r2SCAN on HSE06 geometries predicts that a complex of a zirconium-on-hafnium substitution and a zirconium-on-hafnium substitution in polar orthorhombic hafnium oxide in Pca2_1, No. 29 (charge -1, spin 1/2, about C1 symmetry, nucleus: Zr with 7 O at 2.08 to 2.27 Å, part of the defect and with the most spin) (remark: not checked against measurements; the electron may be partly the host's own) has a ⁹¹Zr quadrupole coupling constant C_Q of 26.1 MHz.